{"compound": "rhombohedral ordered In0.25Ga0.75As0.5Sb0.5", "space_group": "R3m", "method": "PET-OMat-S (machine-learned potential)", "remark": "without LO-TO splitting", "highest-frequency Γ mode without LO–TO splitting [1/cm]": 240}
{"compound": "orthorhombic Cd3S2Se", "space_group": "Cmc21", "method": "PBEsol", "remark": "without LO-TO splitting", "highest-frequency Γ mode without LO–TO splitting [1/cm]": 287}
{"compound": "tetragonal MgFePt2", "space_group": "P4/mmm", "system": "+0.5% (001) biaxial strain", "method": "rVV10", "remark": "without LO-TO splitting", "highest-frequency Γ mode without LO–TO splitting [1/cm]": 290}
{"compound": "D022 VNi3", "system": "ε_[001] = -0.8%, uniaxial", "method": "PBEsol", "remark": "without LO-TO splitting", "highest-frequency Γ mode without LO–TO splitting [1/cm]": 277}
{"compound": "tetragonal Ag3Sc2Au2Zn", "space_group": "P-4m2", "method": "SevenNet-l3i5 (machine-learned potential)", "remark": "without LO-TO splitting", "highest-frequency Γ mode without LO–TO splitting [1/cm]": 194}
{"compound": "orthorhombic TiMo2", "space_group": "Cmmm", "method": "PBEsol", "remark": "without LO-TO splitting", "highest-frequency Γ mode without LO–TO splitting [1/cm]": 282}
{"compound": "trigonal ordered Ga0.5Al0.5N", "space_group": "P3m1", "method": "PBEsol", "remark": "without LO-TO splitting", "highest-frequency Γ mode without LO–TO splitting [1/cm]": 700}
{"compound": "rhombohedral CaAuH3", "space_group": "R3m", "method": "SG4", "remark": "without LO-TO splitting", "highest-frequency Γ mode without LO–TO splitting [1/cm]": 1705}
{"compound": "tetragonal MgCo", "space_group": "P4/mmm", "method": "r2SCAN", "remark": "without LO-TO splitting", "highest-frequency Γ mode without LO–TO splitting [1/cm]": 311}
{"compound": "tetragonal PdNiSn4", "space_group": "P4/mmm", "method": "PBEsol", "remark": "without LO-TO splitting", "highest-frequency Γ mode without LO–TO splitting [1/cm]": 174}
{"compound": "tetragonal V3S2", "space_group": "I4/mmm", "method": "rVV10", "remark": "without LO-TO splitting", "highest-frequency Γ mode without LO–TO splitting [1/cm]": 391}
{"compound": "monoclinic niobium diphosphide", "space_group": "C2/m", "system": "under biaxial strain of +1% in the (001) plane, other dimensions fixed", "method": "PBEsol", "remark": "without LO-TO splitting", "highest-frequency Γ mode without LO–TO splitting [1/cm]": 424}